Calculated properties

formula; space group; method; Zn RMS displacement per axis at 0 K [angstrom]; Ti RMS displacement per axis at 0 K [angstrom]; P RMS displacement per axis at 0 K [angstrom]; O RMS displacement per axis at 0 K [angstrom]
O10 P2 Ti2 Zn1; No. 43; r2SCAN; 0.048; 0.040; 0.041; 0.061